Calculated properties

According to HISS, the (10-10) surface of W5Mo3 (R32) (4.1 Å film) has a mean density of states in a window of roughly ±0.2 eV centred on E$_F$ of 0.693 states/eV per atom.
According to DFT-r2SCAN, the (100) facet of orthorhombic V$_5$Cr intermetallic (Cmmm, no. 65) (film 6.2 angstroms in thickness) has a mean density of states in a window of roughly ±0.2 eV centred on E$_F$ of 1.578 states/eV per atom.
According to PBEsol+D3, a film with its surfaces parallel to the (100) planes of calcium gold silicide CaAu$_2$Si$_2$ (~11 Å thick) has a mean density of states in a window of roughly ±0.2 eV centred on E$_F$ of 0.399 states/eV per atom.
According to r2SCAN+SOC, the (001) facet of tetragonal tantalum arsenide TaAs$_2$ (I4/mmm, no. 139) (film 8.5 angstroms in thickness) has a mean density of states in a window of roughly ±0.2 eV centred on E$_F$ of 0.496 states/eV per atom.